{"formula": "geikielite (magnesium metatitanate)", "case": "substitutional rhodium on the titanium site (Rh_Ti), substituted fraction x = 1/8", "xc": "PBEsol0", "theoretical E_gap (HOMO-LUMO) [eV]": 2.568, "total spin moment per cell [Bohr magnetons]": 1, "maximum spin magnetic moment on a single atom [Bohr magnetons]": 0.629}
{"formula": "Na₃VBr₆", "sg": "No. 5", "xc": "HSE", "theoretical E_gap (HOMO-LUMO) [eV]": 2.735, "maximum spin magnetic moment on a single atom [Bohr magnetons]": 1.940}
{"formula": "BaCo₂P₂O₈", "sg": "No. 148", "case": "neutral antisite phosphorus on the cobalt sublattice (P_Co), 52 atoms per supercell", "xc": "HSE", "theoretical E_gap (HOMO-LUMO) [eV]": 2.008, "total spin moment per cell [Bohr magnetons]": 20, "maximum spin magnetic moment on a single atom [Bohr magnetons]": 2.680}
{"formula": "Hf2TiVO8", "sg": "Pmmm", "xc": "HSE", "theoretical E_gap (HOMO-LUMO) [eV]": 2.476, "maximum spin magnetic moment on a single atom [Bohr magnetons]": 0.892}
{"formula": "PbTiO3", "sg": "C2/c", "case": "P substituting for O (site 2 of 3), 1 in 24", "xc": "HSE", "theoretical E_gap (HOMO-LUMO) [eV]": 1.430, "total spin moment per cell [Bohr magnetons]": 1, "maximum spin magnetic moment on a single atom [Bohr magnetons]": 0.447}
{"formula": "YPS", "sg": "Pnma", "case": "Ti substituting for Y (site 2 of 2), 1 in 16", "xc": "HSE", "theoretical E_gap (HOMO-LUMO) [eV]": 0.000}
{"formula": "AlPS₃Se", "sg": "No. 1", "case": "substitutional cobalt on the aluminum site (Co_Al), substituted fraction x = 1/6", "xc": "HSE", "theoretical E_gap (HOMO-LUMO) [eV]": 1.026, "total spin moment per cell [Bohr magnetons]": 4, "maximum spin magnetic moment on a single atom [Bohr magnetons]": 2.668}
{"formula": "CdHg₃Zn₄Te₈", "sg": "No. 25", "xc": "GGA-PBEsol", "theoretical E_gap (HOMO-LUMO) [eV]": 0.191}
{"formula": "NaSrBO₃ (sodium strontium orthoborate)", "sg": "No. 14", "case": "neutral boron monovacancy (V_B), 48 atoms per supercell", "xc": "HSEsol", "theoretical E_gap (HOMO-LUMO) [eV]": 2.203, "total spin moment per cell [Bohr magnetons]": 3, "maximum spin magnetic moment on a single atom [Bohr magnetons]": 0.990}
{"formula": "ST12 germanium", "case": "substitutional zinc atom (Zn_Ge) (site 1 of 2), substituted fraction x = 1/48", "xc": "GFN1-xTB (tight binding)", "theoretical E_gap (HOMO-LUMO) [eV]": 0.000}
{"formula": "AgHg₂BSe₄", "sg": "No. 82", "case": "substitutional potassium on the silver site (K_Ag), substituted fraction x = 1/4", "xc": "GGA-PBEsol", "theoretical E_gap (HOMO-LUMO) [eV]": 0.000}
{"formula": "Ba₂RuN₂", "sg": "No. 139", "case": "neutral hydrogen at an interstitial site (Hᵢ), 25 atoms per supercell", "xc": "AM05", "theoretical E_gap (HOMO-LUMO) [eV]": 0.000}
{"formula": "RuAl2", "sg": "I4/mmm", "case": "Sb substituting for Ru, 1 in 9", "xc": "r²SCAN", "remark": "doubtful: the moment doesn't fit the electron count, so bands are partly filled on this k-mesh", "theoretical E_gap (HOMO-LUMO) [eV]": 0.000}
{"formula": "AgIn₂Po₃At", "sg": "No. 1", "case": "substitutional aluminum on the indium site (Al_In) (next to 4 Po), substituted fraction x = 1/8", "xc": "HISS+SOC", "remark": "doubtful", "theoretical E_gap (HOMO-LUMO) [eV]": 0.165}
{"formula": "In8PAs3Sb4", "sg": "Pmm2", "case": "Mg substituting for In (site 8 of 8), 1 in 16", "xc": "HSE", "theoretical E_gap (HOMO-LUMO) [eV]": 0.000}
{"formula": "Cd2Hg2Zn3Te7", "sg": "Cm", "case": "As substituting for Te (site 2 of 7), 1 in 21", "xc": "vdW-DF3-opt1", "theoretical E_gap (HOMO-LUMO) [eV]": 0.000}
{"formula": "Ba2Cd2As3", "sg": "C2/m", "case": "neutral As vacancy (3-fold site), 42-atom cell", "xc": "GGA-PBEsol", "theoretical E_gap (HOMO-LUMO) [eV]": 0.000}
{"formula": "GaAl₂BAs₄", "sg": "No. 160", "case": "neutral aluminum monovacancy (V_Al) (site 1 of 2), 32 atoms per supercell", "xc": "HSE", "remark": "doubtful: the moment doesn't fit the electron count, so bands are partly filled on this k-mesh", "theoretical E_gap (HOMO-LUMO) [eV]": 0.000, "total spin moment per cell [Bohr magnetons]": 2, "maximum spin magnetic moment on a single atom [Bohr magnetons]": 0.380}
{"formula": "CaV₂O₅", "sg": "No. 11", "xc": "PBE0-1/3", "theoretical E_gap (HOMO-LUMO) [eV]": 5.373, "maximum spin magnetic moment on a single atom [Bohr magnetons]": 0.796}
{"formula": "TiClI₂", "sg": "No. 63", "xc": "r2SCAN+D3(BJ)-ATM", "theoretical E_gap (HOMO-LUMO) [eV]": 0.159}
{"formula": "AgAlS₂ (silver aluminum disulfide)", "sg": "No. 156", "case": "substitutional bismuth on the sulfur site (Bi_S) (4-fold site), with 25% bismuth", "xc": "vdW-DF2", "theoretical E_gap (HOMO-LUMO) [eV]": 0.000}
{"formula": "MnSe (manganese(II) selenide)", "sg": "No. 119", "case": "substitutional copper on the manganese site (Cu_Mn), substituted fraction x = 1/16", "xc": "DSH", "theoretical E_gap (HOMO-LUMO) [eV]": 2.994, "total spin moment per cell [Bohr magnetons]": 4, "maximum spin magnetic moment on a single atom [Bohr magnetons]": 4.629}
{"formula": "α-V2O5", "sg": "Pmmn", "case": "As substituting for O (2-fold site), 1 in 20", "xc": "HSE", "theoretical E_gap (HOMO-LUMO) [eV]": 0.964, "total spin moment per cell [Bohr magnetons]": 5, "maximum spin magnetic moment on a single atom [Bohr magnetons]": 1.036}
{"formula": "Sc₂CdSe₄", "sg": "No. 141", "case": "substitutional titanium on the scandium site (Ti_Sc), substituted fraction x = 1/8", "xc": "GGA-PBEsol", "remark": "doubtful: the moment doesn't fit the electron count, so bands are partly filled on this k-mesh", "theoretical E_gap (HOMO-LUMO) [eV]": 0.000}
{"formula": "In₇As₂Sb₅", "sg": "No. 1", "xc": "vdW-DF2", "theoretical E_gap (HOMO-LUMO) [eV]": 0.000}
{"formula": "Ag₆SiSO₈", "sg": "No. 141", "case": "substitutional sodium on the silver site (Na_Ag) (5-fold site), substituted fraction x = 1/12", "xc": "HISS", "theoretical E_gap (HOMO-LUMO) [eV]": 2.015}
{"formula": "4H-zinc(II) sulfide", "case": "substitutional titanium on the zinc site (Ti_Zn) (site 2 of 2), substituted fraction x = 1/16", "xc": "DSH", "theoretical E_gap (HOMO-LUMO) [eV]": 2.440, "total spin moment per cell [Bohr magnetons]": 2, "maximum spin magnetic moment on a single atom [Bohr magnetons]": 1.608}
{"formula": "α′-gallium sesquisulfide", "sg": "No. 9", "case": "substitutional cadmium on the gallium site (Cd_Ga) (site 2 of 2), substituted fraction x = 1/12", "xc": "r²SCAN", "theoretical E_gap (HOMO-LUMO) [eV]": 0.000}
{"formula": "gamma-dimagnesium silicate", "case": "substitutional molybdenum on the silicon site (Mo_Si), substituted fraction x = 1/8", "xc": "HSE", "theoretical E_gap (HOMO-LUMO) [eV]": 3.622, "total spin moment per cell [Bohr magnetons]": 2, "maximum spin magnetic moment on a single atom [Bohr magnetons]": 1.169}
{"formula": "CaScCuS₂Te", "sg": "No. 63", "case": "substitutional bismuth on the tellurium site (Bi_Te), substituted fraction x = 1/6", "xc": "HSE", "theoretical E_gap (HOMO-LUMO) [eV]": 0.000}
{"formula": "Mg₅ZnO₆", "sg": "No. 123", "case": "substitutional gold on the zinc site (Au_Zn), substituted fraction x = 1/4", "xc": "HSE", "theoretical E_gap (HOMO-LUMO) [eV]": 0.000}
{"formula": "Hg₂ZnSe₃", "sg": "No. 156", "case": "neutral mercury monovacancy (V_Hg) (site 1 of 2), 24 atoms per supercell", "xc": "OFR2", "remark": "doubtful: the moment doesn't fit the electron count, so bands are partly filled on this k-mesh", "theoretical E_gap (HOMO-LUMO) [eV]": 0.000}